DFT results

| crystal | symmetry | case | functional | remark | result |
|---|---|---|---|---|---|
| polar orthorhombic hafnium dioxide | No. 29 | complex formed by N replacing O and Zr replacing Hf, charge 0, spin 1/2, on the O site with 3 Hf at a mean 2.10 Å, about C1 symmetry, nucleus: O with 3 Hf at 2.04 to 2.14 Å, 2.81 Å from the atom with the most spin | PBEsol on HSE06 geometries | the electron may be partly the host's own | Fermi contact hyperfine coupling a_iso of ¹⁷O -8.23 MHz; electron–nuclear dipolar coupling constant T for ¹⁷O (A∥ = A_iso + 2T) -4.84 MHz; ¹⁷O NQCC 1.74 MHz; net spin within the atom's Voronoi cell 0.029 electrons |
| monoclinic zirconium oxide | No. 14 | Cr replacing Zr, charge -1, spin 3/2, about C1 symmetry, nucleus: O with 3 Zr at 2.08 to 2.14 Å, 2.79 Å from the atom with the most spin | PBEsol on HSE06 geometries | - | Fermi contact hyperfine coupling a_iso of ¹⁷O -3.44 MHz; electron–nuclear dipolar coupling constant T for ¹⁷O (A∥ = A_iso + 2T) -1.02 MHz; ¹⁷O NQCC 1.71 MHz; net spin within the atom's Voronoi cell 0.018 electrons |
| periclase (magnesia) | - | complex formed by B replacing Mg and N replacing O, charge -1, spin 1/2, about Cs symmetry, nucleus: O with 5 Mg at 1.97 to 2.08 Å, 2.4 Å from the atom with the most spin, mean of 2 alike | HSE06 hybrid DFT | this charge is never the stable one | Fermi contact hyperfine coupling a_iso of ¹⁷O -54.1 MHz; electron–nuclear dipolar coupling constant T for ¹⁷O (A∥ = A_iso + 2T) -5.85 MHz; ¹⁷O NQCC 0.88 MHz; nuclear quadrupole coupling asymmetry η 0.54; net spin within the atom's Voronoi cell 0.044 electrons; s-orbital spin population in the atom's PAW sphere 0.006 electrons |
| rutile germanium oxide | - | complex formed by Al replacing Ge and Ga replacing Ge, charge -1, spin 1/2, about Cs symmetry, nucleus: O with 3 Ge at 1.89 to 1.90 Å, 2.64 Å from the atom with the most spin, mean of 2 alike | HSE06 hybrid DFT | - | Fermi contact hyperfine coupling a_iso of ¹⁷O -3.74 MHz; electron–nuclear dipolar coupling constant T for ¹⁷O (A∥ = A_iso + 2T) -4.81 MHz; ¹⁷O NQCC 7.74 MHz; nuclear quadrupole coupling asymmetry η 0.15; net spin within the atom's Voronoi cell 0.024 electrons; s-orbital spin population in the atom's PAW sphere 0.001 electrons |
| alpha-Al2O3 | R-3c | Mg on Al's site next to Si on Al's site, charge -1, spin 1/2, about C1 symmetry, nucleus: O with 3 Al at 1.80 to 1.92 Å, 2.34 Å from the atom with the most spin | r2SCAN on HSE06 geometries | this charge is never the stable one; in a test radical the isotropic part was over 25% off the all-electron value | Fermi contact hyperfine coupling a_iso of ¹⁷O -108 MHz; electron–nuclear dipolar coupling constant T for ¹⁷O (A∥ = A_iso + 2T) -12.0 MHz |
| hafnium orthosilicate | No. 141 | Cu replacing Hf, charge +1, spin 2, about C1 symmetry, nucleus: O with 1 Si at 1.62 Å, 1 Cu at 2.06 Å and 1 Hf at 2.17 Å, 2.06 Å from the atom with the most spin | PBEsol on HSE06 geometries | a lower, rearranged state exists | Fermi contact hyperfine coupling a_iso of ¹⁷O -11.3 MHz; electron–nuclear dipolar coupling constant T for ¹⁷O (A∥ = A_iso + 2T) -7.75 MHz; ¹⁷O NQCC 4.82 MHz; net spin within the atom's Voronoi cell 0.186 electrons |
| ordered Hf0.5Zr0.5O2 | No. 7 | Sc replacing Hf, polar orthorhombic phase, Hf and Zr in alternate (001) planes, charge 0, spin 1/2, about C1 symmetry, nucleus: O with 2 Zr at 2.11 to 2.22 Å, 1 Hf at 2.12 Å and 1 Sc at 2.32 Å, 2.77 Å from the atom with the most spin | HSE06 hybrid DFT | a lower, rearranged state exists | Fermi contact hyperfine coupling a_iso of ¹⁷O -4.42 MHz; electron–nuclear dipolar coupling constant T for ¹⁷O (A∥ = A_iso + 2T) -4.09 MHz; ¹⁷O NQCC -1.46 MHz; nuclear quadrupole coupling asymmetry η 0.32; net spin within the atom's Voronoi cell 0.021 electrons; s-orbital spin population in the atom's PAW sphere 0.001 electrons |
| beta-Ga2O3 | C2/m | Al on Ga's site next to Zn on Ga's site, charge +1, spin 1, on the Ga site with 4 O at a mean 1.84 Å and the Ga site with 6 O at a mean 2.00 Å, about C1 symmetry, nucleus: O with 1 Ga at 1.92 Å, 1 Al at 1.97 Å and 1 Zn at 2.02 Å, with the most spin | DD-PBE0 on HSE06 geometries | - | Fermi contact hyperfine coupling a_iso of ¹⁷O -33.7 MHz; electron–nuclear dipolar coupling constant T for ¹⁷O (A∥ = A_iso + 2T) -57.2 MHz; ¹⁷O NQCC -10.3 MHz; net spin within the atom's Voronoi cell 0.731 electrons |
| ZrSiO4 | I41/amd | vacancy of Si, charge 0, spin 1, about C1 symmetry, nucleus: O with 1 Si at 1.63 Å and 2 Zr at 2.16 to 2.24 Å, 3.32 Å from the atom with the most spin | PBEsol on HSE06 geometries | a lower, rearranged state exists; the state is in doubt | Fermi contact hyperfine coupling a_iso of ¹⁷O -1.46 MHz; electron–nuclear dipolar coupling constant T for ¹⁷O (A∥ = A_iso + 2T) -1.90 MHz; ¹⁷O NQCC -2.29 MHz; net spin within the atom's Voronoi cell 0.021 electrons |
| cassiterite (stannic oxide) | - | Mo replacing Sn, charge +1, spin 1/2, about D2h symmetry, nucleus: O with 1 Mo at 1.99 Å and 2 Sn at 2.10 to 2.11 Å, 1.99 Å from the atom with the most spin, mean of 4 alike | HSE06 hybrid DFT | - | Fermi contact hyperfine coupling a_iso of ¹⁷O 3.25 MHz; electron–nuclear dipolar coupling constant T for ¹⁷O (A∥ = A_iso + 2T) -3.50 MHz; ¹⁷O NQCC 3.77 MHz; nuclear quadrupole coupling asymmetry η 0.21; net spin within the atom's Voronoi cell 0.024 electrons; s-orbital spin population in the atom's PAW sphere -0.001 electrons |
| hexagonal La2O3 | P-3m1 | Ni on La's site, charge +1, spin 2, about Cs symmetry, nucleus: O with 1 Ni at 1.93 Å and 3 La at 2.35 Å, 1.93 Å from the atom with the most spin | DD-PBE0 on HSE06 geometries | a lower, rearranged state exists | Fermi contact hyperfine coupling a_iso of ¹⁷O -13.0 MHz; electron–nuclear dipolar coupling constant T for ¹⁷O (A∥ = A_iso + 2T) -6.32 MHz; ¹⁷O NQCC -4.17 MHz; net spin within the atom's Voronoi cell 0.170 electrons |
| InGaZnO4 | P2/m | Li on Zn's site next to Zn on Ga's site, Ga and Zn ordered in rows, charge +1, spin 3/2, about C1 symmetry, nucleus: O with 1 Ga at 1.93 Å and 2 Zn at 2.06 to 2.08 Å, 5.87 Å from the atom with the most spin | PBEsol on HSE06 geometries | - | Fermi contact hyperfine coupling a_iso of ¹⁷O -5.93 MHz; electron–nuclear dipolar coupling constant T for ¹⁷O (A∥ = A_iso + 2T) -17.3 MHz; ¹⁷O NQCC -2.82 MHz; net spin within the atom's Voronoi cell 0.366 electrons |